DFT results

Ta$_{2}$W$_{7}$ (P$\bar{3}$m1, trigonal) / DFT (PBEsol) / density of states within about 0.2 eV of the Fermi energy 0.346 states/eV per atom
Pd6AuCu (P4/mmm) / MN12-L (remark: doubtful) / density of states within about 0.2 eV of the Fermi energy 0.921 states/eV per atom
MnNi$_{5}$ (P$\bar{6}$2m, hexagonal) / HSE06 hybrid DFT / density of states within about 0.2 eV of the Fermi energy 0.366 states/eV per atom / spin polarization near E$_{F}$ -35.22 % / maximum site-projected spin moment 4.036 Bohr magnetons
Hg2Mg2S3Te (P4mm), on the lattice of Hg2Cd2S3Te / HSE06 hybrid DFT / density of states within about 0.2 eV of the Fermi energy 0.111 states/eV per atom
ScZrBi (I4/mmm, tetragonal), (110) biaxial strain, ε$_{∥}$ = -4.5%, ε$_{⊥}$ = 0 / LDA (VWN) / density of states within about 0.2 eV of the Fermi energy 0.962 states/eV per atom
Au$_{2}$AgPd$_{2}$Zn$_{2}$ (C2/m, monoclinic), cell parameters taken from Au$_{2}$AgCu$_{2}$Zn$_{2}$ / DFT (PBEsol) / density of states within about 0.2 eV of the Fermi energy 0.330 states/eV per atom
Ti$_{2}$Co (I4/mmm, tetragonal), uniaxial strain ∥ [110]: +2.4%, transverse dimensions constant / HSE06 hybrid DFT / density of states within about 0.2 eV of the Fermi energy 0.542 states/eV per atom / spin polarization near E$_{F}$ 17.80 % / maximum site-projected spin moment 1.700 Bohr magnetons / strain energy E$_{s}$ 6.180 meV per atom / uniaxial stress σ (positive in tension) 5.387 GPa
AlB2-type MoB$_{2}$, +0.5% uniaxial strain parallel to [1$\bar{1}$00] / v2-sregTM / density of states within about 0.2 eV of the Fermi energy 0.498 states/eV per atom / mean magnitude of the group velocity on the Fermi surface 6.419 10⁵ m/s
LuPtC$_{2}$ (P4/nmm, tetragonal), cell parameters taken from LuNiC$_{2}$ / r2SCAN+rVV10 / density of states within about 0.2 eV of the Fermi energy 0.183 states/eV per atom
Hg$_{7}$Cu (Cmmm, orthorhombic) / HSE06 hybrid DFT / density of states within about 0.2 eV of the Fermi energy 0.266 states/eV per atom
Cu$_{2}$CdSnSeTe$_{3}$ (Cm, monoclinic), -2% uniaxial strain parallel to [100] / DFT (PBEsol) / density of states within about 0.2 eV of the Fermi energy 0.062 states/eV per atom / strain energy E$_{s}$ 1.994 meV per atom / uniaxial stress σ (positive in tension) -1.114 GPa
ZrSe$_{3}$ (Cmcm, orthorhombic), cell parameters taken from TiSe$_{3}$ / HSE06+D3(BJ) / density of states within about 0.2 eV of the Fermi energy 0.059 states/eV per atom
Zr$_{2}$Te (P6$_{3}$/mmc, hexagonal), cell parameters taken from Ti$_{2}$Te / LDA (VWN) / density of states within about 0.2 eV of the Fermi energy 0.441 states/eV per atom
Ta$_{2}$GaC MAX phase, under biaxial strain of +2% in the (0001) plane / GAM / density of states within about 0.2 eV of the Fermi energy 0.360 states/eV per atom / strain energy E$_{s}$ 12.37 meV per atom / mean in-plane normal stress in the tension-positive convention 6.909 GPa
MgPdAu6 (I4/mmm) / DFT (PBEsol) / density of states within about 0.2 eV of the Fermi energy 0.301 states/eV per atom / G$_{H}$ 29.87 GPa / polycrystalline Young's modulus (Hill) 84.30 GPa / C11 185.4 GPa / C12 146.5 GPa / C13 144.3 GPa
CuSiF$_{6}$ (R$\bar{3}$, rhombohedral) / r2SCAN meta-GGA / density of states within about 0.2 eV of the Fermi energy 0.669 states/eV per atom / spin polarization near E$_{F}$ -100 % / maximum site-projected spin moment 0.821 Bohr magnetons
LiTiPb$_{2}$O$_{6}$ (I4/m, tetragonal) / HSE06 hybrid DFT / density of states within about 0.2 eV of the Fermi energy 0.232 states/eV per atom
AsS2 (P63/mmc) / DFT-LDA / density of states within about 0.2 eV of the Fermi energy 0.570 states/eV per atom
W2C (P-31m), -1% biaxial strain in the (11-20) plane / r2SCAN meta-GGA / density of states within about 0.2 eV of the Fermi energy 0.542 states/eV per atom / strain energy E$_{s}$ 4.938 meV per atom / mean in-plane normal stress in the tension-positive convention -6.304 GPa
Ag$_{6}$Si (R$\bar{3}$m, rhombohedral) / DFT-LDA / density of states within about 0.2 eV of the Fermi energy 0.263 states/eV per atom
YPt$_{3}$B$_{2}$ (P6/mmm, hexagonal), cell parameters taken from YRu$_{3}$B$_{2}$ / AM05 / density of states within about 0.2 eV of the Fermi energy 0.609 states/eV per atom
La$_{6}$CoSn$_{2}$ (P$\bar{6}$2m, hexagonal), (0001) biaxial strain, ε$_{∥}$ = +1.5%, ε$_{⊥}$ = 0 / DFT (PBEsol) / density of states within about 0.2 eV of the Fermi energy 1.329 states/eV per atom / strain energy E$_{s}$ 4.638 meV per atom / mean in-plane normal stress in the tension-positive convention 1.566 GPa
LuCuP$_{2}$ (P4/nmm, tetragonal) / SG4 / density of states within about 0.2 eV of the Fermi energy 0.192 states/eV per atom
Ni$_{2}$CrS$_{4}$ (I$\bar{4}$2m, tetragonal) / rev-vdW-DF2 / density of states within about 0.2 eV of the Fermi energy 0.878 states/eV per atom
In$_{3}$PAs$_{2}$ (P4/mmm, tetragonal) / DFT-LDA / density of states within about 0.2 eV of the Fermi energy 0.434 states/eV per atom
Cu$_{2}$BiMnSe$_{4}$ (I$\bar{4}$2m, tetragonal) / AM05 / density of states within about 0.2 eV of the Fermi energy 0.364 states/eV per atom / spin polarization near E$_{F}$ 91.72 % / maximum site-projected spin moment 3.742 Bohr magnetons
In$_{2}$AsSb$_{2}$P$_{5}$ (I$\bar{4}$m2, tetragonal) / DFT (PBEsol) / density of states within about 0.2 eV of the Fermi energy 0.346 states/eV per atom
Zr3PdNiCuAl3 (P-6) / DFT (PBEsol) / density of states within about 0.2 eV of the Fermi energy 0.595 states/eV per atom / G$_{H}$ 60.53 GPa / polycrystalline Young's modulus (Hill) 159.1 GPa / C11 215.5 GPa / C12 83.81 GPa / C13 127.0 GPa
ZnSiN$_{2}$ (R$\bar{3}$m, rhombohedral), cell parameters taken from ZnCN$_{2}$ / WC / density of states within about 0.2 eV of the Fermi energy 0.156 states/eV per atom / mean magnitude of the group velocity on the Fermi surface 3.302 10⁵ m/s
Y5AuIn4 (P4/mmm) / OFR2 / density of states within about 0.2 eV of the Fermi energy 0.653 states/eV per atom
V$_{4}$AuAlGe$_{2}$ (P$\bar{6}$m2, hexagonal) / DFT (PBEsol) / density of states within about 0.2 eV of the Fermi energy 1.032 states/eV per atom
In3AsSb2 (Cm), +1.6% uniaxial strain along [010], other dimensions held / r2SCAN meta-GGA / density of states within about 0.2 eV of the Fermi energy 0.375 states/eV per atom